First-principles data

- Y2VO4(PO4) (I-4m2), (110) face, terminated by 2 O, with YV beneath, from the bulk band edges: HSE06 hybrid DFT electron affinity χ 4.22 eV
- ordered Mg0.4Cd0.6Se (I-4m2), point defect In_Cd, Wyckoff 4e, x = 0, y = 0, z = 0.2: DD-RSH-CAM (+/0) defect level above the top of the valence band 2.89 eV, (+/0) defect level below the bottom of the conduction band 0.03 eV
- BaCu2GeS4 (P3_121), point defect La_Ba: HSE06 hybrid DFT (+/-) defect level above the top of the valence band 2.08 eV, (+/-) defect level below the bottom of the conduction band 0.31 eV
- dolomite-type CaSn(BO3)2, electron self-trapping: r2SCAN meta-GGA polaron binding energy 0.70 eV, energy level below the conduction band minimum 2.44 eV, strain energy of the distorted lattice 1.74 eV, hopping barrier 0.42 eV
- La2O2(SO4) (C2/c), Ca on La's site, in the growth that favours it most: r2SCAN with HSE06 band edges (remark: further charges may be stable) midgap formation energy -0.48 eV
- wurtzite GaN (P63mc), interstitial F next to interstitial F: r2SCAN meta-GGA (-/2-) defect level above the top of the valence band 1.62 eV
- C16H8Cl2N6NiO4 (P-1): HSE06 hybrid DFT calculated band gap of the monolayer 1.82 eV
- Ag2Zn0.5Fe0.5SiS4 (Pc), random alloy: r2SCAN meta-GGA mean abs. μ_spin in Fe spheres 3.26 μB
- Ba3V0.5Nb1.5O8 (R-3m), randomly mixed alloy: r2SCAN meta-GGA mean nearest-neighbour V–O distance 1.72 Å, mean nearest-neighbour Nb–O distance 1.85 Å
- Rb2ZnH4 (Pnma), point defect Li_Zn: r2SCAN with HSE06 band edges 0–0 transition energy for electron capture starting from charge state 0 2.97 eV, relaxation energy for electron capture in charge state 0 2.70 eV, average vibrational quantum for electron capture by a centre of charge 0 49 meV, HR factor S, lower limit (e⁻ capture, charge state 0) 55.7, classical NMP barrier (e⁻ capture, initial charge state 0) 0.01 eV
- SrZr(BO3)2 (R-3), (0001) face, terminated by a half-occupied layer of Sr, with BO3 beneath, from the bulk band edges: r2SCAN meta-GGA E_vac − E_VBM 5.00 eV
- ordered Ba0.5Sr0.5O (R-3m), point defect Li_Sr, growth conditions giving the lowest defect formation energy: r2SCAN with HSE06 band edges midgap formation energy 0.77 eV
- InAlP2 (I-42d), interstitial P: r2SCAN with HSE06 band edges (remark: further charges may be stable) 0–0 transition energy for electron capture starting from charge state +1 1.22 eV, relaxation energy for electron capture in charge state +1 0.80 eV, average vibrational quantum for electron capture by a centre of charge +1 17 meV, HR factor S, lower limit (e⁻ capture, charge state +1) 45.9, classical NMP barrier (e⁻ capture, initial charge state +1) 0.06 eV
- lithiotantite (LiTa3O8), (101) face, terminated by 8 O, with LiTa3 beneath: r2SCAN meta-GGA E_surf 1.20 J m⁻²
- Ta5Sb4 (I4/m), (310) face, terminated by Sb (out of TaSb), with Ta, Sb, Ta (out of TaSb) and Ta beneath: r2SCAN meta-GGA directionally averaged tensile surface stress 0.4 N/m
- BaPtSb (P-6m2), (0001) face, terminated by a half-occupied layer of Ba, with PtSb beneath: r2SCAN+rVV10 outward relaxation of surface Ba atoms relative to the slab center -0.48 Å